| Compound | Symmetry | System | Method | Remark | Result |
|---|---|---|---|---|---|
| amorphous Si3N4 with 4.3 NH2 and 4.3 NH per nm² | - | reaction [C7H5O2]* + HfCl4 → Cl* + [C7H5O2]HfCl3 at a full inhibitor layer of benzoic acid (bound by PhCOOH + NH2* → C7H5O2* + NH3; 4.3 per nm²), 1.16 nm² cell | r2SCAN+rVV10 | not checked against measurements; a higher saddle may lie on the way; its edge-sharing tetrahedra may be unusually reactive; one patch of a glass that a learned potential made; the slab has a lower form | transition-state energy (relative to the separated reactants) 2.37 eV; activation barrier (from the adsorbed state) 2.78 eV |
| cubic Cu | Fm-3m, cubic | atomic H_ads on the (111) face, close-packed B step (triangular riser) of the non-reconstructed (332) vicinal face, 11.7 Å terrace width, H line density 1 per 7.6 Å of step | PBEsol | not checked against measurements; sensitive to the k-mesh | binding energy to the step (from its best terrace site to its best step site, positive if it gathers at steps) 0.08 eV; change in the step energy per length (on moving the H from the terrace to the step) -11 meV/Å; log10 of the ratio of its best step site's occupancy to its best terrace site's (dilute Boltzmann estimate at 25 °C) 1.4; log10 of the ratio of its best step site's occupancy to its best terrace site's (dilute Boltzmann estimate at 200 °C) 0.9; log10 of the ratio of its best step site's occupancy to its best terrace site's (dilute Boltzmann estimate at 400 °C) 0.6 |
| low-density amorphous InGaZnO4 (5.24 g/cm³) | - | In atom (neighbours O at 2.06, 2.10, 2.15 and 2.16 Å; nearest metal Zn at 2.91 Å; 1.86 Å from the defect) at an O vacancy holding one H (charge 0; as H on metal; the missing O was bonded to 1 In and 2 Zn; nearest metals Zn at 1.8 Å, In at 1.9 Å, Zn at 2.1 Å, Zn at 2.5 Å and Zn at 3.2 Å) | LAK on r2SCAN geometries | not checked against measurements; a learned potential made the glass; the isotropic part lacks core polarization; this form is never the stable one in HSE06 | isotropic ¹¹⁵In hyperfine coupling 928 MHz; principal ¹¹⁵In hyperfine value (smallest in size) 873 MHz; principal ¹¹⁵In hyperfine value (middle in size) 880 MHz; principal ¹¹⁵In hyperfine value (largest in size) 1030 MHz |
| clean Ru(0001) surface | - | reaction HfCpCl3 → Hf(C5H5)Cl2* + Cl* (HfCpCl3 = trichloro(cyclopentadienyl)hafnium) at a full inhibitor layer of bis(dimethylamino)dimethylsilane (bound by SiMe2(NMe2)2 → SiC6H17N2* + ½ H2; 1.9 per nm²), less one molecule per cell,, surface cell area 1.57 nm² | optB88-vdW//r2SCAN+rVV10 | not checked against measurements | transition-state energy (relative to the separated reactants) -1.87 eV; activation barrier (from the adsorbed state) 0.14 eV; shift of the transition-state energy by the inhibitor (inhibited less uninhibited surface, each at its best site) 0.42 eV; reaction energy (from the separated reactants to the adsorbed products) -2.11 eV |
| α-cristobalite SiO2(101) with an Cl coverage of 4.9 nm⁻² | - | etch step (*O)3SiCl + H2O(g) → (*O)3Si(OH) + HCl(g) (H2O replacing Cl), 1.63 nm² supercell | transition-state theory on RPBE//r2SCAN+rVV10 | r2SCAN+rVV10 missed its lab check on barriers; a higher saddle may lie on the way | log10 of the rate of crossing the barrier in s⁻¹ (from the gas at 1 Torr, per free site, 25 °C) -16.7; log10 of the rate of crossing the barrier in s⁻¹ (from the gas at 1 Torr, per free site, 250 °C) -8.6; log10 of the rate of crossing the barrier in s⁻¹ (from the gas at 1 Torr, per free site, 600 °C) -4.3 |
| AlN in the flat-layer P6_3/mmc-type hexagonal structure (planarity imposed), with Zn on 25% and Ti on 25% of cation sites | - | σ = 0, single SQS configuration, Al24Zn12Ti12N48 | HSE06 on r2SCAN+rVV10 geometries | not checked against measurements | highest filled level relative to the wurtzite phase's (aligned at the anions) 0.46 eV; lowest empty level relative to the wurtzite phase's (aligned at the anions) -0.28 eV |
| hexagonal TaSi2 | P6222, hexagonal | substitutional germanium impurity at the silicon site | PBEsol + defect scattering theory | not checked against measurements | residual resistivity in the dilute limit (averaged over directions) 0.928 μΩ cm per at.% |
| tetragonal PdCd | P4/mmm, tetragonal | r2SCAN-optimized geometry | LAK + Boltzmann transport with a constant mean free path | the same calculation in r2SCAN missed its lab check; the mean Hall coefficient's sign depends on the scattering that is assumed | ordinary weak-field Hall coefficient at 295 K (negative if electron-like) (field along a) -0.531 ×10⁻¹⁰ m³/C; ordinary weak-field Hall coefficient at 295 K (negative if electron-like) (field along c) 0.563 ×10⁻¹⁰ m³/C; ordinary weak-field Hall coefficient at 295 K (negative if electron-like) (averaged over directions) -0.166 ×10⁻¹⁰ m³/C |
| transition state of the gas-phase protolysis Rh(Me-amd)(CO)2 + HCOOH → Rh(HCOO)(CO)2 + HMe-amd | - | singlet path; HMe-amd: N,N'-dimethylacetamidine, Me-amd: N,N'-dimethylacetamidinate | ωB97X-D3(BJ) | - | H-N distance (forming bond) 1.11 Å; H-N Mayer bond order (forming bond) 0.69 |
| amorphous WO3 slab with a surface OH density of 4.1 per nm², modeling the native oxide on tungsten | - | reaction OH* + Hacac → acac* + H2O (Hacac = acetylacetone (enol)), surface cell area 1.46 nm² | r2SCAN+rVV10 | this method missed its lab check on barriers; one patch of a glass that a learned potential made | activation barrier (from the adsorbed state) 1.38 eV; transition-state energy (relative to the separated reactants) 0.26 eV |
| bare θ-TaN(0001), ending in Ta | - | etch step Cl2(g) → 2 Cl (each on 3 Ta) (Cl2 breaking its Cl-Cl bond), 0.89 nm² supercell | r2SCAN+rVV10 | its electronic state is in doubt; the surface is metastable, as it has a lower form | zero-point correction to the reaction energy (from the separated reactants to the product) 0.04 eV |
| t-HfO2 (110) slab in vacuum (P42/nmc, 6 cation layers) | - | reference cell for hkl: 3.6 × 3.6 × 5.2 Å, adsorbate loading per face: 3 H2O per 26 Å² | PBEsol on r2SCAN+rVV10 geometries | not checked against measurements; some molecules are loosely bound and turn easily; sensitive to the arrangement of H | magnitude of the difference between its faces' vacuum levels 0.01 eV |
| free-standing (110) film of 12 cation layers cut from zinc blende (F-43m) AlN | - | indexing cell: 4.4 × 4.4 × 4.4 Å, adsorbates: none | HSE06 on r2SCAN+rVV10 geometries | not checked against measurements; the k-mesh can miss a band edge | electron affinity (from the bulk band edge, mean of both faces) 2.34 eV |
| Nb | - | interstitial nitrogen atom, lowest-energy state along the hop path | RPBE | the same calculation in PBEsol missed its lab check | lowest principal value of the elastic dipole (positive if it expands the crystal) 5.3 eV; middle principal value of the elastic dipole (positive if it expands the crystal) 5.3 eV; highest principal value of the elastic dipole (positive if it expands the crystal) 12.6 eV |
| CH3OH(ads) → CH2OH(ads) + H(ads) on NiSi(111) with mixed Ni/Si termination | - | - | harmonic transition-state theory on r2SCAN+rVV10//rev-vdW-DF2 | the same calculation in rev-vdW-DF2 missed its lab check on barriers | log10 of the forward rate constant in s⁻¹ (200 °C) -3.0; log10 of the forward rate constant in s⁻¹ (300 °C) -0.2; log10 of the forward rate constant in s⁻¹ (400 °C) 1.8; log10 of the backward rate constant in s⁻¹ (300 °C, per site at unit coverages) -4.5; log10 of the reaction probability per collision from the gas (300 °C) -8.1 |
| gas-phase reaction La(SiMe3)Cl2 → LaCl2 + SiMe3 | - | - | PBE0-D3(BJ) | - | La-Si distance to the leaving ligand in the reactant 2.868 Å; total Wiberg-Mayer bond order to the leaving ligand 0.82; relaxed force constant of the bond that breaks 108 N/m; Bader charge on the leaving ligand in the reactant -0.50 e; electronic dissociation energy to unrelaxed fragments 250 kJ/mol |
| cubic CoSi2 | Fm-3m, cubic | CaF2-type, under pure shear stress on (001) along [110] | r²SCAN | - | true shear stress (at 1.4% shear strain) 1.42 GPa; true shear stress (at 3.5% shear strain) 3.57 GPa; true shear stress (at 7% shear strain) 6.90 GPa; true shear stress (at 10.5% shear strain) 9.50 GPa |
| aqueous [Ni(OH)(H2O)5]⁺ | - | octahedral, triplet | ωB97M-V/SMD//B3LYP-D4 with 12 explicit outer waters | - | mean total intrinsic atomic orbital charge on the outer waters 0.17 e |
| a-InGaZnO (In:Ga:Zn = 1:1:2) | - | O atom (of those within 4 Å) whose 1s level changes most at an O vacancy holding two H (charge 0) | HSE06 on r2SCAN geometries | such values missed their lab check; a learned potential made the glass; some sites include a lasting rearrangement of the glass | size of the quadrupole coupling C_Q of ¹⁷O (mean over 5 sites) 3.23 MHz; size of the quadrupole coupling C_Q of ¹⁷O (lowest of 5 sites) 1.79 MHz; size of the quadrupole coupling C_Q of ¹⁷O (highest of 5 sites) 5.46 MHz; scatter (1σ) of the size of the quadrupole coupling C_Q of ¹⁷O (over 5 sites) 1.66 MHz |
| cyclic fragment cyclo[CH(Si)CHCHCHCH] adsorbed on Si-terminated WSi2(112) in its tetragonal form | - | - | optB88-vdW//rev-vdW-DF2 | the same calculation in rev-vdW-DF2 missed its lab check; some starts fell apart, so it may be short-lived | formation energy (against SiH4(g), CH4(g) and H2(g)) 4.89 eV |
| Al2La | Fd-3m | 0.2 at.% excess Al | r2SCAN + transition-state theory with r2SCAN vibrations | this method missed its lab check on diffusion in compounds; a lower path may exist | Arrhenius activation energy at 300 °C of the net-transport (not tracer) diffusivity of Al 1.71 eV; log10 of the net-transport (not tracer) diffusivity of Al in cm²/s at 100 °C -29.9; log10 of the net-transport (not tracer) diffusivity of Al in cm²/s at 300 °C -21.8; log10 of the net-transport (not tracer) diffusivity of Al in cm²/s at 400 °C -19.5; prefactor of the net-transport (not tracer) diffusivity of Al 2e-07 cm²/s; activation volume of the net-transport (not tracer) diffusivity of Al 0.86 atomic volumes |
| orthorhombic Ta3N5 | Cmcm, orthorhombic | substitutional copper impurity at the tantalum site, 8f Wyckoff site, 6 N neighbours, mean distance 2.09 Å | r²SCAN | this charge state isn't settled | Bader charge of the Cu atom (defect charge -2) 1.17 e |
| cubic W | Im-3m, cubic | interstitial iodine atom, p(I2) = 1 bar, compound formation neglected | r²SCAN | not checked against measurements; the small cell strains the interstitial, raising its energy | log10 of the solubility in I atoms per host atom (100 °C) -203.8; log10 of the solubility in I atoms per host atom (400 °C) -115.0; log10 of the solubility in I atoms per host atom (800 °C) -73.7 |
| borosilicate glass with four B to 15 Si (modelled as Si30B8O72) | - | reaction Si-O + HF → Si-F + H-O of one molecule with one Si-O bond, at one 1.63 Å bond picked as typical, with the attacked Si bonded to 4 O, and the leaving O to 2 Si at an angle of 124° to the bond | PBE0-D3(BJ) on r2SCAN+rVV10 geometries | the same calculation in r2SCAN+rVV10 missed its lab check on reaction energies; the glass is a bond-switching model | reaction energy (from the free gas and the empty glass, negative if favourable) -0.04 eV |
| GaN | - | vacancy–fluorine complex (V_Ga–F_i), charge -1, spin 1/2, about C1 symmetry, nucleus: Ga with 4 N at 1.93 to 1.95 Å, 1.93 Å from the atom with the most spin | PBEsol on HSE06 geometries | the sign means little, as η is near 1 | quadrupole coupling eQVzz/h of ⁶⁹Ga 8.46 MHz |
| TiN(111), with a full layer of O in the places of the next N, and H on one O in three | - | Cl atom (bonded to Al; accepting an H bond from O; one of 3 alike) of intact adsorbed AlCl3, coverage 1.08 per nm² | r2SCAN on r2SCAN+rVV10 geometries | an idealized termination | Bader charge of Cl (ground state) -0.77 e; Bader charge of Cl (with the core hole, counting its charge) 0.00 e; adsorbate's gain of Bader electrons with the core hole (which overstates the charge transfer) 0.24 |
| tetragonal (P42/nmc) Hf0.5Zr0.5O2 with Be on 3.12% of the cation sites and compensating vacancies on 1.56% of the O sites | - | clamped to the polar phase's (001) plane at +2% biaxial strain, in its own lowest orientation, one quasi-random Zr16Hf15BeO63 cell | r2SCAN+rVV10 | the tetragonal cell is distorted, and is tetragonal only on average | mean Born effective charge of Be 2.01 e; mean Born effective charge of Hf 5.18 e; mean Born effective charge of Zr 5.26 e; mean Born effective charge of O -2.60 e |
| cubic In2O3 | - | substitutional manganese impurity at the indium site, charge 0, spin 2, on the In site with 6 O at a mean 2.19 Å, about C2 symmetry, nucleus: In with 6 O at 2.13 to 2.25 Å, 3.31 Å from the atom with the most spin, mean of 2 alike | PBEsol on HSE06 geometries | the isotropic part lacks core polarization | isotropic ¹¹⁵In hyperfine coupling a 40.8 MHz; axial ¹¹⁵In hyperfine coupling b (A∥ = a + 2b) 1.21 MHz |
| Ta(CH3NCH2)(N(CH3)2)4 adsorbed on Al-terminated Al3Ta(110) | - | - | rev-vdW-DF2 | this method missed its lab check | formation energy (against Ta(s), CH4(g), NH3(g) and H2(g)) 7.59 eV |
| SiBr adsorbed on Si-terminated tetragonal MoSi2(112) precovered with 12.1 O per nm² | - | 1.24 nm² cell | r2SCAN+rVV10//rev-vdW-DF2 | the same calculation in rev-vdW-DF2 missed its lab check on clean surfaces; the surface itself rearranges; the layer has a lower arrangement that the search missed; may include a further rebuilding of the surface | formation energy (against SiH4(g), HBr(g) and H2(g)) -0.32 eV; change in adsorption energy from the clean surface (positive if weaker) 0.87 eV |
| Al(CH3)2Cl adsorbate on Mo(321) | - | - | detailed balance with unit sticking on rev-vdW-DF2 | this method missed its lab check on binding energies; some starts fell apart, so it may be short-lived | log10 of the desorption rate constant in s⁻¹ (200 °C) -10.2; log10 of the desorption rate constant in s⁻¹ (300 °C) -5.1; log10 of the desorption rate constant in s⁻¹ (400 °C) -1.7 |
| otherwise clean silicon(001)-2×1 with one germanium atom in the nearest like top site not bonded to the site | - | reaction SiH2* → SiH* + H* (decomposition of an adsorbed fragment; the group's H moves to a surface Si atom that is two bonds from its site) bridging the two atoms of one dimer (Si and Si), 2.36 nm² supercell | r2SCAN+rVV10 | the path was followed in a higher electronic state | length of the new H-Si bond in the product 1.49 Å |